Computed values

crystal & space group & theory & result \\
\hline
Sc4In3Al & P4/mmm & DFT-r2SCAN & elastic constant C11 108 GPa; elastic constant C12 53.5 GPa; elastic constant C13 57.8 GPa; elastic constant C33 116 GPa; elastic constant C44 66.1 GPa; elastic constant C66 54.2 GPa \\
BaAu₅Sn₂ & Immm & DFT-r2SCAN & bare Drude plasma energy 4.64 eV; lowest principal unscreened plasma frequency 4.21 eV; lowest plasmon energy ħω_pl 11.26 eV; −Re(ε)/Im(ε) at a wavelength of 633 nm 0.24; solar-weighted absorptance of an optically thick sample 38 %; visible light transmittance of a 10 nm film 24 % \\